Relaxed structures from a DFT study of Cu on Al's site at the Al core of the 30° Shockley partial in AlSb (F-43m)

They can include metastable forms and reference structures, such as a clean host or a free molecule. Learned potentials proposed many of the starting structures, and made any amorphous part.

The defect in the dipole's cell (Al287CuSb288, charge +2), relaxed in r2SCAN:
576
Lattice="23.3494 -21.4254 1.0394 22.1577 21.4254 -0.9375 0 0 17.4789" pbc="T T T"
Sb 13.607 10.259 -0.395
Al 16.147 11.141 -0.265
Al 31.294 11.126 -0.324
Sb 18.724 6.692 -0.208
Sb 26.305 6.67 -0.169
Al 21.253 7.57 -0.171
Al 28.818 7.558 -0.229
Sb 21.224 10.245 -0.194
Sb 28.786 10.228 -0.24
Al 23.749 11.128 -0.187
Sb 16.176 13.831 -0.246
Sb 23.751 13.804 -0.155
Al 18.718 14.708 -0.168
Al 26.27 14.691 -0.185
Sb 23.866 3.109 -0.078
Al 18.795 4.018 -0.13
Al 26.378 3.999 -0.103
Sb 18.786 17.389 -0.079
Sb 26.297 17.366 -0.106
Al 21.328 18.289 -0.051
Sb 14.115 -0.488 0.14
Sb 21.49 -0.448 0.074
Al 24.003 0.437 0.063
Al 16.569 0.459 0.056
Al 21.645 -3.12 0.194
Al 14.139 -3.171 0.302
Al 29.274 -3.112 0.274
Sb 31.909 -7.551 0.431
Sb 34.453 -3.878 0.436
Al 11.682 -6.872 0.499
Al 34.433 -6.597 0.537
Sb 11.71 -4.241 0.506
Sb 9.136 -7.642 0.642
Al 6.643 -3.151 0.767
Al 37.015 -3.036 0.838
Sb 6.697 -0.458 0.928
Al 4.25 0.49 1.036
Sb 44.897 -0.455 1.159
Sb 37.297 -0.349 1.215
Al 42.4 0.461 1.224
Sb 4.613 3.146 1.313
Al 7.181 4.014 1.392
Sb 7.24 6.694 1.496
Al 37.606 4.083 1.565
Sb 37.631 6.75 1.641
Al 9.79 7.551 1.706
Cu 35.096 0.629 1.816
Sb 12.439 3.075 1.828
Sb 35.147 3.157 1.78
Al 32.589 7.594 1.815
Sb 32.571 10.26 1.838
Al 12.339 11.177 1.766
Sb 14.907 6.688 1.872
Sb 30.089 6.682 1.95
Sb 17.424 10.258 1.932
Sb 10.435 -0.672 1.995
Al 14.965 4.008 1.959
Al 30.144 4.009 2.004
Sb 22.52 6.676 2.022
Al 17.442 7.576 1.963
Al 25.04 7.56 2.013
Sb 25.007 10.233 1.995
Al 19.959 11.136 1.988
Al 27.525 11.116 1.952
Sb 19.974 13.815 2.018
Sb 27.517 13.786 1.982
Al 22.504 14.702 2.039
Sb 20.07 3.119 2.077
Sb 27.646 3.105 2.087
Al 22.592 4.003 2.093
Sb 22.559 17.38 2.126
Al 25.084 18.284 2.106
Sb 25.309 -0.456 2.244
Al 27.823 0.433 2.213
Al 22.938 -17.381 2.346
Sb 17.727 -0.448 2.3
Sb 32.887 -0.365 2.283
Al 12.818 0.448 2.256
Al 20.233 0.45 2.255
Sb 20.416 -18.285 2.378
Sb 23.002 -14.705 2.437
Sb 22.927 -4.011 2.386
Al 17.875 -3.122 2.41
Al 25.45 -3.128 2.395
Al 17.991 -13.804 2.495
Al 25.531 -13.816 2.45
Sb 17.979 -11.132 2.53
Sb 25.552 -11.137 2.485
Al 28.085 -10.253 2.536
Al 20.5 -10.246 2.484
Sb 20.469 -7.572 2.469
Sb 28.077 -7.57 2.51
Al 22.992 -6.685 2.455
Sb 15.374 -4.034 2.501
Sb 30.579 -3.991 2.498
Al 15.419 -6.71 2.551
Al 30.61 -6.679 2.594
Al 10.398 -3.287 2.618
Al 33.101 -3.038 2.571
Sb 33.164 -11.175 2.696
Al 12.934 -10.296 2.671
Sb 12.92 -7.632 2.708
Sb 35.706 -7.543 2.746
Al 7.871 -6.761 2.838
Sb 7.884 -4.096 2.899
Al 38.248 -6.675 2.956
Sb 38.303 -3.972 3.03
Al 8.162 0.458 2.998
Al 40.874 -3.125 3.145
Sb 3.083 -0.459 3.229
Al 0.593 0.466 3.289
Sb 41.096 -0.449 3.38
Al 38.609 0.502 3.395
Sb 8.503 3.084 3.561
Sb 38.826 3.162 3.73
Al 11.079 3.912 3.947
Al 33.855 4.07 3.939
Sb 11.074 6.618 3.92
Al 36.373 7.594 3.85
Sb 33.852 6.738 3.985
Al 13.607 7.557 4.034
Sb 13.607 10.256 3.974
Al 31.305 11.132 4.035
Al 28.822 7.57 4.136
Sb 28.792 10.24 4.127
Al 16.142 11.152 4.1
Sb 16.162 13.847 4.118
Sb 16.252 3.116 4.184
Sb 31.39 3.125 4.202
Al 18.786 4.006 4.243
Sb 18.718 6.683 4.162
Sb 26.311 6.674 4.196
Al 21.249 7.566 4.199
Sb 21.225 10.243 4.174
Al 23.751 11.129 4.182
Sb 23.763 13.807 4.212
Al 18.707 14.709 4.201
Al 26.285 14.698 4.183
Sb 23.867 3.11 4.287
Al 26.376 4.001 4.262
Sb 18.766 17.39 4.291
Sb 26.341 17.378 4.26
Al 21.307 18.287 4.319
Sb 21.53 -0.452 4.428
Al 24.033 0.44 4.413
Al 31.507 0.45 4.38
Sb 24.173 -18.284 4.528
Al 26.71 -17.381 4.546
Sb 29.026 -0.467 4.456
Al 16.404 0.451 4.452
Al 19.183 -17.375 4.582
Sb 26.784 -14.706 4.64
Al 21.748 -13.81 4.63
Sb 24.258 -7.574 4.65
Sb 19.146 -4.019 4.591
Sb 26.727 -4.021 4.605
Al 21.656 -3.124 4.562
Al 29.254 -3.134 4.649
Sb 13.876 -0.47 4.565
Sb 19.228 -14.701 4.67
Al 29.323 -13.824 4.711
Sb 21.755 -11.135 4.667
Sb 29.357 -11.141 4.735
Al 16.719 -10.262 4.728
Al 24.281 -10.249 4.667
Sb 16.694 -7.591 4.72
Al 19.207 -6.693 4.657
Al 26.787 -6.696 4.681
Al 14.097 -3.141 4.675
Sb 14.21 -11.172 4.823
Sb 31.905 -7.561 4.803
Sb 34.455 -3.923 4.805
Al 31.896 -10.258 4.857
Al 11.624 -6.701 4.875
Al 34.437 -6.633 4.908
Sb 11.59 -4.003 4.889
Sb 9.129 -7.625 5.007
Al 6.71 -3.159 5.131
Al 37.023 -3.124 5.231
Sb 6.977 -0.475 5.237
Al 4.449 0.457 5.368
Sb 44.808 -0.455 5.539
Sb 37.34 -0.447 5.583
Al 42.312 0.466 5.607
Sb 4.644 3.129 5.673
Al 7.2 4.004 5.742
Sb 7.25 6.686 5.854
Al 37.636 4.102 5.95
Sb 37.63 6.757 6.026
Al 35.055 0.721 6.055
Al 9.795 7.547 6.069
Al 12.339 11.17 6.137
Sb 12.4 3.049 6.221
Sb 35.101 3.32 6.171
Sb 14.896 6.669 6.246
Al 32.583 7.597 6.193
Sb 32.57 10.261 6.201
Al 14.944 3.984 6.337
Sb 30.081 6.691 6.319
Al 17.432 7.568 6.329
Sb 17.419 10.252 6.293
Al 27.524 11.111 6.323
Sb 20.077 3.12 6.444
Al 30.12 4.023 6.379
Sb 22.522 6.676 6.39
Al 25.042 7.558 6.381
Sb 25.007 10.23 6.364
Al 19.955 11.131 6.354
Sb 19.975 13.811 6.38
Sb 27.513 13.78 6.357
Al 22.505 14.701 6.402
Sb 27.628 3.109 6.458
Al 22.597 4.003 6.462
Sb 22.566 17.379 6.481
Al 25.092 18.289 6.458
Sb 17.757 -0.453 6.601
Sb 25.258 -0.462 6.631
Sb 32.797 -0.462 6.615
Al 20.256 0.45 6.589
Al 27.752 0.438 6.613
Al 22.922 -17.381 6.722
Sb 20.395 -18.287 6.759
Sb 22.992 -14.707 6.81
Al 25.52 -13.812 6.823
Sb 20.466 -7.571 6.847
Al 22.986 -6.688 6.83
Sb 15.377 -4.04 6.841
Sb 22.919 -4.015 6.763
Al 17.877 -3.126 6.764
Al 25.439 -3.131 6.771
Al 12.667 0.429 6.808
Al 17.988 -13.794 6.87
Sb 17.979 -11.127 6.908
Sb 25.546 -11.137 6.856
Al 28.08 -10.256 6.91
Al 20.497 -10.243 6.858
Sb 28.072 -7.577 6.882
Al 15.424 -6.714 6.905
Sb 30.567 -4.007 6.872
Al 12.934 -10.299 7.008
Sb 12.923 -7.637 7.002
Al 30.606 -6.691 6.967
Al 33.111 -3.125 6.95
Sb 33.164 -11.18 7.064
Sb 35.706 -7.556 7.125
Al 7.866 -6.772 7.216
Al 10.373 -3.283 7.191
Al 38.248 -6.687 7.344
Sb 7.864 -4.111 7.306
Sb 38.295 -3.997 7.439
Al 40.861 -3.129 7.523
Sb 3.121 -0.452 7.516
Al 0.623 0.465 7.595
Al 8.007 0.485 7.552
Sb 10.372 -0.666 7.808
Sb 41.02 -0.447 7.772
Al 38.512 0.491 7.899
Sb 8.466 3.113 7.951
Sb 38.789 3.155 8.128
Al 36.363 7.628 8.233
Al 11.057 3.927 8.328
Sb 11.065 6.627 8.293
Sb 13.608 10.252 8.345
Al 33.824 4.103 8.411
Sb 33.845 6.759 8.371
Al 13.602 7.557 8.404
Al 31.295 11.123 8.402
Sb 18.724 6.693 8.53
Al 28.816 7.56 8.517
Sb 21.223 10.245 8.544
Sb 28.786 10.229 8.499
Al 16.147 11.138 8.47
Sb 16.176 13.824 8.487
Sb 16.274 3.118 8.552
Sb 31.366 3.142 8.568
Al 18.796 4.019 8.609
Al 26.373 4.001 8.644
Sb 26.304 6.672 8.57
Al 21.254 7.569 8.567
Al 23.749 11.127 8.552
Sb 23.751 13.802 8.582
Al 18.717 14.704 8.566
Al 26.27 14.689 8.553
Sb 18.787 17.383 8.649
Sb 26.298 17.364 8.631
Sb 23.863 3.109 8.663
Al 21.328 18.289 8.681
Sb 29.033 -0.463 8.798
Sb 21.484 -0.448 8.812
Al 23.993 0.438 8.802
Al 16.572 0.46 8.795
Al 31.507 0.484 8.763
Sb 24.182 -18.287 8.886
Al 26.72 -17.385 8.901
Al 21.642 -3.12 8.934
Sb 14.118 -0.488 8.879
Al 19.155 -17.383 8.96
Sb 19.215 -14.709 9.043
Sb 26.787 -14.71 9
Al 21.737 -13.815 9.003
Sb 21.753 -11.14 9.037
Al 24.278 -10.252 9.039
Sb 24.259 -7.577 9.02
Al 19.195 -6.684 9.029
Sb 19.13 -4.01 8.964
Sb 26.727 -4.02 8.973
Al 14.14 -3.17 9.041
Al 29.252 -3.13 9.025
Al 29.329 -13.836 9.075
Sb 29.358 -11.151 9.103
Al 16.71 -10.248 9.101
Sb 16.68 -7.577 9.094
Al 26.786 -6.695 9.052
Sb 14.192 -11.132 9.197
Al 31.896 -10.264 9.227
Sb 31.904 -7.568 9.176
Al 11.684 -6.873 9.237
Sb 11.711 -4.242 9.245
Sb 34.461 -3.929 9.198
Al 34.437 -6.635 9.282
Sb 9.137 -7.645 9.373
Al 6.644 -3.154 9.504
Al 37.022 -3.064 9.628
Sb 6.701 -0.46 9.663
Al 4.255 0.488 9.768
Sb 44.883 -0.454 9.876
Al 42.382 0.458 9.931
Sb 37.168 -0.396 10.054
Sb 4.616 3.143 10.051
Al 7.183 4.012 10.131
Sb 7.24 6.691 10.236
Al 37.575 4.091 10.347
Sb 37.624 6.748 10.393
Al 9.79 7.547 10.446
Al 12.34 11.168 10.508
Sb 12.439 3.075 10.569
Sb 35.073 3.257 10.562
Sb 14.907 6.688 10.614
Al 32.573 7.633 10.565
Sb 32.566 10.288 10.576
Sb 10.436 -0.673 10.734
Al 14.966 4.008 10.699
Sb 30.086 6.686 10.695
Al 17.442 7.576 10.702
Sb 25.008 10.234 10.734
Sb 17.423 10.257 10.669
Al 19.958 11.135 10.726
Al 27.526 11.116 10.694
Sb 27.518 13.786 10.721
Sb 20.072 3.122 10.818
Sb 27.642 3.11 10.834
Al 22.593 4.005 10.837
Al 30.141 4.014 10.783
Sb 22.521 6.678 10.762
Al 25.041 7.561 10.756
Sb 19.974 13.813 10.755
Al 22.503 14.702 10.776
Al 25.085 18.284 10.842
Sb 32.727 -0.456 10.933
Sb 22.559 17.379 10.86
Sb 25.282 -0.458 10.991
Sb 17.73 -0.445 11.041
Al 12.819 0.447 10.996
Al 27.783 0.44 10.979
Al 20.237 0.453 10.999
Sb 20.405 -18.292 11.117
Al 22.928 -17.384 11.083
Sb 22.922 -4.012 11.126
Al 25.442 -3.128 11.14
Sb 22.995 -14.71 11.176
Al 17.977 -13.796 11.241
Al 25.524 -13.821 11.19
Sb 25.546 -11.144 11.225
Al 20.496 -10.243 11.224
Sb 20.468 -7.571 11.209
Al 22.988 -6.685 11.196
Sb 15.376 -4.029 11.241
Sb 30.553 -4.017 11.244
Al 17.876 -3.118 11.15
Sb 17.978 -11.129 11.271
Al 28.078 -10.261 11.276
Sb 28.066 -7.584 11.25
Al 15.42 -6.703 11.291
Al 30.597 -6.695 11.335
Al 33.075 -3.087 11.305
Sb 33.164 -11.181 11.437
Al 12.935 -10.285 11.416
Sb 12.921 -7.624 11.449
Al 10.398 -3.288 11.356
Al 35.049 0.718 11.373
Sb 35.713 -7.559 11.494
Al 7.874 -6.766 11.575
Sb 7.885 -4.1 11.637
Al 38.26 -6.699 11.703
Al 8.161 0.456 11.737
Sb 38.328 -4.018 11.78
Al 40.889 -3.138 11.882
Sb 3.087 -0.46 11.957
Al 0.599 0.465 12.005
Sb 41.152 -0.467 12.101
Al 38.658 0.413 12.183
Sb 8.503 3.082 12.301
Sb 38.813 3.108 12.468
Al 36.369 7.615 12.599
Al 11.078 3.911 12.687
Sb 11.073 6.617 12.661
Sb 33.832 6.818 12.743
Sb 13.607 10.255 12.719
Al 33.867 4.181 12.758
Al 13.606 7.556 12.776
Al 16.145 11.142 12.845
Al 31.304 11.138 12.784
Sb 16.253 3.118 12.925
Sb 31.427 3.11 12.942
Sb 18.719 6.685 12.903
Sb 26.313 6.676 12.94
Al 21.249 7.568 12.939
Al 28.825 7.571 12.885
Sb 21.225 10.245 12.915
Sb 28.793 10.241 12.87
Al 23.751 11.131 12.922
Sb 16.17 13.83 12.865
Al 18.712 14.702 12.943
Al 26.285 14.699 12.922
Sb 23.871 3.113 13.032
Al 18.786 4.008 12.983
Al 26.38 4.003 13.014
Sb 23.762 13.809 12.952
Sb 18.777 17.379 13.03
Sb 26.338 17.379 12.999
Al 31.52 0.418 13.148
Al 21.314 18.285 13.057
Sb 29.022 -0.458 13.193
Sb 21.533 -0.448 13.176
Al 24.036 0.443 13.17
Al 16.405 0.453 13.193
Sb 24.175 -18.285 13.259
Al 19.155 -17.387 13.316
Al 26.711 -17.381 13.281
Sb 19.148 -4.014 13.331
Sb 26.725 -4.021 13.345
Al 21.658 -3.12 13.304
Sb 13.876 -0.468 13.306
Sb 19.22 -14.711 13.405
Sb 26.785 -14.706 13.377
Al 21.739 -13.814 13.368
Al 29.324 -13.822 13.45
Sb 21.753 -11.138 13.405
Al 24.278 -10.251 13.406
Sb 24.257 -7.576 13.389
Al 19.209 -6.686 13.396
Al 26.784 -6.695 13.421
Al 14.097 -3.139 13.415
Al 29.248 -3.122 13.394
Sb 29.359 -11.139 13.473
Al 16.722 -10.249 13.468
Sb 16.698 -7.581 13.459
Sb 31.913 -7.555 13.541
Sb 34.48 -3.901 13.539
Sb 14.217 -11.157 13.566
Al 31.898 -10.252 13.595
Al 11.624 -6.697 13.616
Al 34.444 -6.61 13.639
Sb 11.589 -4 13.63
Sb 9.129 -7.62 13.751
Al 6.709 -3.161 13.869
Al 37.069 -3.097 13.962
Sb 6.972 -0.476 13.976
Al 35.12 0.715 13.999
Al 4.443 0.457 14.105
Sb 44.853 -0.46 14.267
Al 42.371 0.464 14.319
Sb 37.456 -0.468 14.397
Sb 4.642 3.129 14.411
Al 7.199 4.005 14.481
Sb 7.25 6.688 14.593
Al 37.619 4.084 14.673
Sb 37.641 6.745 14.757
Al 9.795 7.551 14.808
Sb 35.132 3.237 14.878
Al 12.338 11.182 14.878
Sb 12.399 3.05 14.962
Sb 14.896 6.67 14.987
Al 32.579 7.616 14.956
Sb 17.421 10.25 15.039
Sb 32.568 10.277 14.959
Al 14.943 3.984 15.078
Al 30.151 4.006 15.11
Sb 22.523 6.678 15.13
Sb 30.087 6.681 15.062
Al 17.433 7.567 15.072
Al 25.043 7.56 15.122
Sb 25.007 10.232 15.104
Al 19.957 11.132 15.096
Al 27.524 11.113 15.064
Sb 19.976 13.811 15.125
Sb 27.512 13.782 15.098
Al 22.506 14.702 15.144
Sb 20.077 3.121 15.185
Sb 27.648 3.108 15.202
Al 22.597 4.005 15.203
Sb 22.565 17.38 15.225
Al 25.09 18.29 15.2
Sb 17.757 -0.452 15.343
Sb 32.979 -0.372 15.288
Al 20.256 0.451 15.332
Sb 25.285 -0.456 15.381
Al 27.79 0.438 15.371
Sb 20.406 -18.285 15.48
Al 22.927 -17.378 15.452
Sb 22.997 -14.704 15.544
Sb 22.925 -4.01 15.502
Al 17.877 -3.124 15.504
Al 25.445 -3.126 15.512
Al 12.664 0.43 15.548
Al 17.989 -13.794 15.604
Al 25.524 -13.808 15.56
Sb 17.984 -11.125 15.644
Sb 25.551 -11.131 15.594
Al 20.501 -10.24 15.596
Al 28.084 -10.247 15.647
Sb 20.47 -7.568 15.585
Sb 28.081 -7.566 15.618
Al 15.425 -6.711 15.645
Al 22.99 -6.684 15.569
Sb 15.377 -4.037 15.582
Sb 30.59 -3.983 15.601
Al 33.117 -3.03 15.647
Al 12.934 -10.293 15.747
Sb 12.923 -7.632 15.744
Al 30.614 -6.667 15.698
Sb 33.165 -11.175 15.804
Sb 35.704 -7.538 15.863
Al 10.372 -3.282 15.931
Al 7.866 -6.771 15.96
Sb 7.862 -4.11 16.048
Al 38.252 -6.694 16.084
Sb 38.314 -4.005 16.17
Al 40.878 -3.132 16.261
Sb 3.123 -0.45 16.262
Al 0.625 0.467 16.343
Al 8.002 0.485 16.292
Sb 10.369 -0.665 16.548
Sb 41.154 -0.461 16.502
Al 38.675 0.467 16.592
Sb 8.464 3.114 16.691
Sb 38.831 3.151 16.839
Sb 11.064 6.63 17.033
Al 36.367 7.615 16.954
Al 11.055 3.928 17.068
Al 33.888 4.034 17.103
Sb 33.864 6.716 17.106
Al 13.601 7.56 17.144
Sb 16.273 3.118 17.291
Sb 31.406 3.127 17.3
Sb 29.141 -0.444 17.534
Al 31.668 0.467 17.49
Sb 24.182 -18.283 17.623
Al 26.72 -17.383 17.639
Al 19.178 -17.377 17.687
Sb 26.79 -14.707 17.738
Al 21.75 -13.81 17.74
Sb 19.131 -4.011 17.703
Sb 26.745 -4.008 17.71
Sb 19.231 -14.702 17.774
Al 29.331 -13.83 17.813
Sb 21.761 -11.134 17.775
Sb 29.361 -11.143 17.84
Al 16.712 -10.254 17.836
Al 24.286 -10.245 17.777
Sb 16.68 -7.58 17.832
Sb 24.268 -7.569 17.758
Al 19.196 -6.686 17.767
Al 26.797 -6.684 17.788
Sb 14.194 -11.139 17.933
Al 31.898 -10.251 17.964
